Calculations on ThCr2Si2-type Co₂LaP₂ (P = 2 GPa) with PBEsol yield a wavenumber of the lowest-lying optical phonon at the Brillouin zone centre (negative if imaginary) of 121.3 cm^-1.
Calculations on BaLaTe2 [R-3m] (-1% biaxial strain in the (0001) plane) with PBEsol yield a volume per atom of 36 Å³/atom.
Calculations on CaKI₃ [R3̄, rhombohedral] with r2SCAN yield a Γ-point frequency of the computational cell's topmost phonon branch of 190.2 cm^-1.
Calculations on RbLiCdS2 [P3m1] with PBEsol yield a ΔE_f of -1.1 eV per atom.
Calculations on Mo₂SSe₂Te [Pm, monoclinic] ((001) biaxial strain, ε = +1%) with LDA yield a ΔE vs. the undeformed cell of 2.545 meV atom⁻¹ and an average of the two in-plane principal stresses (tension taken as positive) of 2.127 GPa.
Calculations on γ-InSe [R3m] with rev-vdW-DF2 yield a volume per atom of 30 Å³/atom.
Calculations on Ni₂PdCo [P4/mmm, tetragonal] with r2SCAN yield a theoretical density of 9.844 g/cm^3, an avg. NN distance r_NN of 2.561 angstrom, a cell length a of 3.636 angstrom, a unit-cell parameter c of 3.608 angstrom and a mean distance d_avg of the 12 nearest atoms from the Co site of 2.564 angstrom.
Calculations on AlTaW₂ [P4₂/mmc, tetragonal] with SCAN (remark: doubtful: it includes the strain energy of another functional's geometry) yield a ΔE_f of -0.1 eV per atom.